Computed values

When Y8AgIn7O24 (P-1) is calculated with G0W0 with the Bethe-Salpeter equation (from r2SCAN), the calculated optical gap by G0W0 and the Bethe-Salpeter equation is 1.48 eV and the calculated binding energy of the exciton that the optical gap counts is 0.94 eV.
We ran r2SCAN meta-GGA on the (0001) face of NaB3C2N2 (P-6) (remark: may be polar) and found that its surface energy is 0.39 J/m2.
We ran r2SCAN meta-GGA on Fe4CoSiB2 (I4/mcm) and found that its density is 7.10 g/cm³, its energy above competing phases is 82 meV/atom, its cohesive energy is 5.28 eV/atom and its states at Fermi level is 0.73 per eV per atom.
When the hydrogen interstitial in La2AlMoO6 (P21/c) is calculated with r2SCAN+U, the binding energy of one added H atom is -1.81 eV, the volume that one added H atom takes up is 1.5 Å³ and the change of the cell's net moment with one H atom added is 1 μB.